Cd substituting for Al at the Σ7 (321)[-111] symmetric tilt grain boundary in fcc Al (one Cd atom per 0.30 nm² of boundary, pulled along its normal at 0 K with the lateral lattice held, 52-site bicrystal 4.9 Å across at its narrowest with boundaries 14 Å apart, strain counted from the clean bicrystal's length, tension positive) was studied in DFT-r2SCAN, where its σ_n at ε = 0% equals -1.4 GPa, its σ_n at ε = 3% equals 2.2 GPa, its σ_n at ε = 6% equals 4.6 GPa, its σ_n at ε = 9% equals 6.0 GPa, its σ_n at ε = 12% equals 6.9 GPa and its σ_n at ε = 12.75% equals 6.3 GPa.
Within HSE06 ΔSCF on r2SCAN geometries, the (Sn_Ga + Al_Ga) complex in wurtzite GaN [P6_3mc] (charge +1, atom: Sn with 4 N at 2.04 to 2.05 Å, part of the defect) (remark: such values missed their lab check, which had only other elements) is found to have a Sn 3d core-level shift with respect to Sn_Ga in the +1 charge state of 0.00 eV.
The (Zr_Hf + Ta_Hf) complex in monoclinic HfO2 (charge -1, spin 1, about C1 symmetry, nucleus: Zr with 7 O at 2.06 to 2.29 Å, part of the defect, 3.33 Å from the atom with the most spin) was studied in DD-PBE0 on HSE06 geometries (remark: hardly checked against measurements for such a metal; the isotropic part is numerically unsure by about 3 MHz; the isotropic part lacks core polarization), where its a_iso(⁹¹Zr) equals 5.29 MHz.
The (V_O + Ti_Mg) complex in rock-salt MgO (charge 0, spin 1, about C4v symmetry, nucleus: O with 6 Mg at 2.10 to 2.11 Å, 4.59 Å from the atom with the most spin, mean of 4 alike) was studied in DFT-HSE06, where its ¹⁷O isotropic hyperfine coupling constant equals 2.52 MHz, its uniaxial hyperfine constant b of the oxygen-17 nucleus (A∥ = a + 2b) equals 0.16 MHz, its ¹⁷O C_Q equals -0.14 MHz, its EFG asymmetry parameter η equals 0.07, its spin density integrated over the atom's Voronoi cell equals -0.004 electrons and its N_s↑ − N_s↓ in the atom's PAW sphere equals -0.001 electrons.
B/Pd(100) (single adatom) was studied in DFT-PBEsol (remark: the saddle lies beneath the surface), where its minimum adatom–Pd distance at the TS of the lowest-barrier hop equals 1.91 Å, its perpendicular height at the transition state for the most favourable hop, referenced to the clean surface's highest atom equals -0.56 Å, its Bader charge at the saddle point of the lowest-barrier hop equals 0.55 e and its magnitude of the Hirshfeld atomic spin population N↑ − N↓ of the adatom at the easiest hop's saddle point equals 0.00 μB.
The (C_B + C_B) complex in h-BN (at the measured lattice, charge +1, spin 1/2, about C2v symmetry, nucleus: C with 3 N at 1.39 Å, part of the defect and with the most spin, mean of 2 alike) was studied in r2SCAN on HSE06 geometries (remark: in a test radical the isotropic part was over 25% off the all-electron value), where its isotropic ¹³C hyperfine coupling constant equals 79.3 MHz and its axial component b of the carbon-13 hyperfine tensor (A∥ = a + 2b) equals 43.3 MHz.
Within DFT-HSE06, the Mg_i defect in BiSbTe3 [P2/m] (chemically ordered alloy) is found to have a shortest Mg–Te separation, defect charge +2 of 2.92 Å.
Within BEEF-vdW on rev-vdW-DF2 geometries, an ordered monolayer of the amine C4H11N (R-NH2 → RNH2*, R = butyl) on bare RuO2(110) (2.55 molecules per nm², 1 per cell) (remark: not checked against measurements; r2SCAN+rVV10's magnetism here may be an artefact; without spin, though the layer may be magnetic) is found to have an energy change per molecule on reaction of the gas with the uncoated surface (negative if energy is released) of -1.86 eV.
Within HSE06 on r2SCAN geometries, a Zn atom (bonded to 4 O at 1.96 to 2.04 Å) (the lower in coupling of 2 such) in non-crystalline Ga-Zn oxide of metal composition Ga:Zn = 1:5 (sample 5, generated by quenching, no defect introduced) (remark: such values missed their lab check; a learned potential made the glass) is found to have a ⁶⁷Zn NMR quadrupolar coupling parameter C_Q of 25.8 MHz.
Within r2SCAN+rVV10, the band of the symmetric C-H stretch of CH3 bonded to Al (one mode per cell) at the reacting site after the step AlHMe2 → AlMe2* + H* on bare Mo(110) (1.1 nm² cell) (remark: such values missed their lab check in r2SCAN+rVV10; the product may have lower forms) is found to have a vibrational frequency in the harmonic approximation of 2998 cm-1, a Morse-estimated fundamental ν_01 of 2869 cm-1 and a harmonic vibrational frequency upon H-to-D isotopic substitution of 2151 cm-1.
the transition state of the gas-phase ligand exchange Mo((CH3)3CN)2Cl2 + SiH3N(CH3)2 → Mo((CH3)3CN)2(N(CH3)2)Cl + SiH3Cl (singlet path) was studied in ωB97X-D3(BJ), where its imaginary-mode wavenumber (magnitude) equals 18 cm-1 and its sum of Hirshfeld atomic charges Σq over the fragment from reactant 1 equals 0.02 e.
A struck Ga lattice atom in GaSb [F-43m] (individual trajectory, 144-atom cell, T = 0 K, struck atom bound to 4 Sb atoms and given 13.1 eV of kinetic energy, directed about 3° from [100] and 53° from the direction of a bonding partner, Sb atom 4.7 Å forward along the recoil axis at a lateral offset of 2.0 Å) was studied in r2SCAN molecular dynamics, where its number of surviving Ga vacancies equals 0.00, its number of surviving Sb vacancies equals 0.00, its final count of defect atoms (interstitials + shifted atoms + antisites) equals 2, its number of replacement atoms (excluding antisites) equals 0.00 and its final PKA displacement equals 2.9 Å.
the gas-phase protolysis AlH(CH3)2 + CH3CH(CH3)OH → Al(CH3CH(CH3)O)(CH3)2 + H2 was studied in transition-state theory with Eckart tunneling on ωB97M-V//ωB97X-D3(BJ) (remark: this method missed its lab check on rates; overstated, as the saddle lies below the reactants), where its log10(k_∞/cm³ molecule⁻¹ s⁻¹) at 100 °C equals -10.8, its log10(k_∞/cm³ molecule⁻¹ s⁻¹) at 200 °C equals -11.7, its log10(k_∞/cm³ molecule⁻¹ s⁻¹) at 300 °C equals -12.3 and its log10(k_∞/cm³ molecule⁻¹ s⁻¹) at 400 °C equals -12.7.
The (Ta_Hf + Al_Zr) complex in HfZrO4 [Pc] (polar orthorhombic phase, Hf and Zr in alternate (001) planes, charge +1, spin 1/2, about C1 symmetry, nucleus: O with 1 Al at 1.96 Å, 1 Hf at 2.32 Å and 1 Zr at 2.48 Å, with the most spin) was studied in r2SCAN on HSE06 geometries (remark: a lower, rearranged state exists), where its ¹⁷O C_Q equals -11.8 MHz and its spin density integrated over the atom's Voronoi cell equals 0.745 electrons.
the reaction Ti(CH3CH(CH3)O)4* → Ti(CH3CH(CH3)O)3(CH3C(CH3)O)* + H* on Si-terminated C54-TiSi2(111) precovered with 2.8 CH3CH(CH3)O per nm² (1.82 nm² surface supercell) was studied in harmonic transition-state theory on rev-vdW-DF2 (remark: this method missed its lab check on clean surfaces' barriers; the surface itself rearranges; the search may have missed a lower arrangement of the layer; may be too fast, as any rise to the separated fragments isn't counted), where its log10 of the rate constant of the forward reaction in s⁻¹ at 200 °C equals -4.4, its log10 of the rate constant of the forward reaction in s⁻¹ at 300 °C equals -1.5, its log10 of the rate constant of the forward reaction in s⁻¹ at 400 °C equals 0.5 and its log10 of the reactive sticking probability at 300 °C, assuming no blocking by the layer equals -12.9.
Within harmonic transition-state theory on RPBE//rev-vdW-DF2, the elementary step CH3NC(CH3)O* + O* → CH3C(O)NCH2* + OH* on Ni(111) (remark: the program warned about an electronic state) is found to have a log10 of the forward rate coefficient in s⁻¹ per surface site at 200 °C, for unit coverages of the reactants of -2.6, a log10 of the forward rate coefficient in s⁻¹ per surface site at 300 °C, for unit coverages of the reactants of 0.0, a log10 of the forward rate coefficient in s⁻¹ per surface site at 400 °C, for unit coverages of the reactants of 1.8 and a log10 of the reverse rate constant in s⁻¹ at 300 °C, per site at unit coverages of 4.4.
Within B3LYP-D4/C-PCM, the third intermediate in the aqueous cleavage of the Ge-O bond of GeF3-OSi(OH)3 (a cluster model of a silicate of Ge) by acid hydrolysis with H3O⁺ (3 further explicit waters, etchant at 1 mol/L, associative path; at this point: adduct) is found to have an interatomic distance r(Ge-O) for the bond to the departing group of 1.965 Å.
Within DFT-r2SCAN, a Ga atom (bonded to 4 O; 3.96 Å from the defect) at an O vacancy (charge +2; the missing O was bonded to 3 Ga; nearest metals Ga at 1.7 Å, Ga at 2.0 Å, Ga at 2.8 Å, Ga at 3.3 Å and Ga at 3.3 Å) in Ga2O3 in the amorphous state (remark: such values missed their lab check; a learned potential made the glass; includes a lasting rearrangement of the glass; the sign means little, as η is near 1) is found to have a C_Q(⁷¹Ga) of 16.4 MHz and an EFG asymmetry parameter η of 0.93.
the gas-phase ion-pair formation e⁻ + NbCl4(OiPr) → NbCl3(OiPr)⁺ + Cl⁻ + e⁻ was studied in B2GP-PLYP-D3(BJ)//ωB97X-D3(BJ) (remark: not checked against measurements), where its reaction threshold energy from thermochemistry at 0 K equals 6.50 eV.
An N atom (in C12H33N4Zr; bonded to 2 C and Zr; one of 2 alike) of reacted Zr(NEtMe)4 (turned into C12H33N4Zr (with H from the slab, on Ga and O)) on am-InGaZnO4 with a surface OH concentration of 6.9 per nm² (surface coverage 0.43 nm⁻²) was studied in r2SCAN on r2SCAN+rVV10 geometries (remark: one small patch, and a learned potential made the glass; the surface is metastable, as it has a lower form; other products may be lower), where its Bader atomic charge q(N) in the electronic ground state equals -1.27 e, its final-state partial charge on N from Bader analysis, including the charge of the core hole equals -1.20 e, its Bader electrons gained by the adsorbate upon core-hole creation (overestimates the charge transfer) equals 0.18 and its highest minus lowest initial-state N 1s core-level shift (CLS) among like atoms equals 0.12 eV.
halite-type Zn0.67Mg0.33O with calcium replacing 4.17% of the host cations (σ = 0, single SQS configuration, Zn30Mg16Ca2O48) was studied in DFT-PBEsol (remark: the same calculation in r2SCAN+rVV10 missed its lab check), where its energy relative to the wurtzite-type (B4) structure equals 54.7 meV per formula unit.
gaseous CoCl2(OMe2) (name: dichloro(dimethyl ether)cobalt) was studied in G0W0@ωB97X-D3(BJ)//ωB97X-D3(BJ) (remark: not checked against measurements), where its binding energy of occupied level 25, counted from the highest, with levels of like energy grouped equals 15.6 eV, its binding energy of occupied level 26, counted from the highest, with levels of like energy grouped equals 17.8 eV, its binding energy of occupied level 27, counted from the highest, with levels of like energy grouped equals 17.9 eV, its binding energy of occupied level 28, counted from the highest, with levels of like energy grouped equals 18.2 eV, its binding energy of occupied level 29, counted from the highest, with levels of like energy grouped equals 22.8 eV and its binding energy of occupied level 30, counted from the highest, with levels of like energy grouped equals 22.8 eV.
A surface Zr atom (bonded to 6 O, and to N of the adsorbate; 1.5 Å below the adsorbate-free surface's top heavy atom; one of 2 alike) beside intact adsorbed HfCp(NMe2)3 on surface-hydroxylated m-ZrO2(-111) (4.5 OH_br/nm²) (surface coverage 0.75 nm⁻²) was studied in r2SCAN on r2SCAN+rVV10 geometries (remark: partly dissociated, with a bond stretched by over 18%; at best metastable, as a reacted form is lower; a bond of the surface opens), where its Bader atomic charge q(Zr) in the electronic ground state equals 2.64 e and its highest minus lowest initial-state Zr 3d5/2 core-level shift (CLS) among like atoms equals 0.21 eV.
3C-SiC (F-43m) with Mg on 6.25% of the Si sites (3.0×10²¹ cm⁻³) (periodic array of neutral dopants, at the undoped r2SCAN lattice, no spin-orbit coupling) was studied in TASK on r2SCAN geometries (remark: not checked against measurements; its carriers are neither clearly free nor bound; the valence band edge is ill-defined), where its energy shift on doping of the lowest component of the split valence band maximum in the minority-spin channel equals -0.385 eV, its spectral weight of the lowest minority-spin level formed by the splitting of the top of the valence band equals 45 %, its doping-induced energy shift of the second-lowest VBM sublevel, minority spin equals 0.687 eV and its minority-spin spectral weight of the second-lowest VBM sublevel equals 51 %.
an added Ir atom in a-La2Hf2O7 (q = +2, E_F = E_g/2 above the VBM, average of the lowest-energy sites of all cells) was studied in DD-PBE0 on r2SCAN geometries (remark: not checked against measurements; a learned potential made the glass; the glass settled further in some cells), where its solution energy relative to an isolated Ir atom equals -3.84 eV.
Within ωB97M-V with measured sublimation enthalpies and rev-vdW-DF2's formation energy of the solid, the reaction Co(iPr-dad)2(g) + 2 SiH3N(CH3)2(g) → CoSi2(s) + 2 CH3NCH2(g) + 2 CH3CCH(g) + 3 C2H4(g) + 4 HCN(g) + 8 H2(g) (iPr-dad: 1,4-diisopropyl-1,4-diazabutadiene) (remark: this method missed its lab check) is found to have a reaction enthalpy ΔH at T = 298 K of 12.56 eV.
Within r2SCAN on r2SCAN+rVV10 geometries, an O atom (bonded to C and Al) of intact adsorbed Al(OEt)3 on α-cristobalite SiO2(101) with 4.9 single silanols per nm² (coverage 0.61 per nm²) is found to have a Bader atomic charge q(O) in the electronic ground state of -1.41 e, a final-state partial charge on O from Bader analysis, including the charge of the core hole of -0.77 e and a Bader electrons gained by the adsorbate upon core-hole creation (overestimates the charge transfer) of 0.07.
Within DFT-r2SCAN, fluorine interstitial at the Al-core 30-degree Shockley partial in AlP [F-43m] (Burgers vector 1/6⟨112⟩, line along ⟨110⟩, glide plane (111), core structure: glide set, with its core atoms paired along the line, one defect per 15.5 Å of line) (remark: this method missed its lab check in Si; includes the potential of a charged line, which depends on the cell) is found to have a defect–dislocation binding energy at E_F = E_V + 1.04 eV, positive for attraction of 0.21 eV and a defect–dislocation binding energy at E_F = E_V + 1.85 eV, positive for attraction of 0.21 eV.
Within TASK on r2SCAN geometries, In2O3 (cubic, Ia-3) with a substitutional B content of 9.5×10²⁰/cm³ (3.12% of In lattice sites) (neutral dopant in a periodic supercell, site coordinated by 6 O, undoped r2SCAN lattice parameters, site symmetry 1, without SOC) (remark: not checked against measurements; another form is close in energy, and other methods may prefer it) is found to have a scattering potential of the dopant for conduction electrons (product of cell volume and r.m.s. matrix element, wave vector change 0.62 Å⁻¹, 1.21 eV from the band edge) of 81 eV Å³.
Within DFT-r2SCAN, an O atom (bonded to 1 In, 2 Ga and 1 Zn; 2.52 Å from the defect) at interstitial H (charge -1; as H on metal; nearest metals Zn at 1.8 Å, In at 1.9 Å, Ga at 2.9 Å, Zn at 2.9 Å and In at 3.1 Å) in amorphous multicomponent oxide with In, Ga and Zn cations in a mole ratio of 1:4:1 (remark: not checked against measurements; a learned potential made the glass; usually not the lowest form at this charge; without the cell's charged background, about 0.2 eV higher per unit of positive charge; with the core hole its sign may differ) is found to have an O 1s BE shift (initial state only) vs. mean O BE of the defect-free film of 0.10 eV and an initial-state contribution to the O 1s binding energy shift, referenced to the same atom with no defect present of 0.00 eV.
W on the Ru site at the coincidence interface between RuAl(110) and N-terminated TiN(111) (A = 1.64 nm² per solute, coincidence lattice of 13:21 surface meshes, azimuthal rotation 11.3°, TiN strained by 1.7% and -1.2%) was studied in RPBE (remark: the same calculation in r2SCAN missed its lab check; an idealized interface, with no sites tried inside the TiN), where its change in ideal work of separation per segregant atom, Rice-Wang thermodynamic model, segregant on the TiN fracture surface (negative if embrittling) equals -0.03 eV.
Within PBEsol on HSE06 geometries, the Co_Ti defect in anatase (TiO2) (charge +1, spin 1, about Cs symmetry, nucleus: O with 1 Co at 1.80 Å and 2 Ti at 2.20 to 2.40 Å, 1.8 Å from the atom with the most spin) (remark: a lower, rearranged state exists; another electronic state than HSE06's) is found to have a ¹⁷O isotropic hyperfine coupling constant of -11.5 MHz, a uniaxial hyperfine constant b of the oxygen-17 nucleus (A∥ = a + 2b) of -29.3 MHz, a ¹⁷O C_Q of -1.81 MHz and a spin density integrated over the atom's Voronoi cell of 0.620 electrons.